Calculated properties

At the r²SCAN level, polar orthorhombic (Pca21) Hf0.5Zr0.5O2 with Zn on 6.25% of the cation sites and W on 6.25% of the cation sites (at zero stress, single quasirandom Hf14Zr14Zn2W2O64 supercell without domain walls, tensor axes: 1 long axis, 3 along P (P = 0 in fluorite)) (remark: not checked against measurements) shows an elastic constant C11 of 302 GPa, an elastic constant C22 of 371 GPa, an elastic constant C33 of 370 GPa, an elastic constant C23 of 122 GPa, an elastic constant C13 of 86 GPa and an elastic constant C12 of 115 GPa.
According to DFT-LDA, polar orthorhombic (Pca21) Hf0.5Zr0.5O2 with Mg on 6.25% of the cation sites and Nb on 12.5% of the cation sites (at zero stress, single quasirandom Hf13Zr13Nb4Mg2O64 supercell without domain walls, tensor axes: 1 long axis, 3 along P (P = 0 in fluorite)) (remark: not checked against measurements) has an elastic constant C11 of 385 GPa, an elastic constant C22 of 385 GPa, an elastic constant C33 of 374 GPa, an elastic constant C23 of 129 GPa, an elastic constant C13 of 116 GPa and an elastic constant C12 of 154 GPa.
According to r²SCAN, nitrogen-doped polar orthorhombic Hf0.5Zr0.5O2 (space group Pca2_1), N on 3.12% of anion sites, compensating V_O on 1.56% of O sites ((111) film, 0% biaxial strain, Hf16Zr16O61N2 SQS cell, single domain, axis 1 = long axis, axis 3 ∥ P (fluorite reference)) (remark: not checked against measurements) has an elastic constant C11 of 369 GPa, an elastic constant C22 of 395 GPa, an elastic constant C33 of 401 GPa, an elastic constant C23 of 132 GPa, an elastic constant C13 of 110 GPa and an elastic constant C12 of 142 GPa.
At the r²SCAN level, polar orthorhombic (Pca21) HfO2 with La on 3.12% of the cation sites and P on 3.12% of the cation sites (stress-free, one quasi-random Hf30LaPO64 cell, single domain, axis 1 the long one and 3 along the polarization as counted from fluorite) (remark: not checked against measurements) shows an elastic constant C11 of 325 GPa, an elastic constant C22 of 366 GPa, an elastic constant C33 of 367 GPa, an elastic constant C23 of 134 GPa, an elastic constant C13 of 106 GPa and an elastic constant C12 of 125 GPa.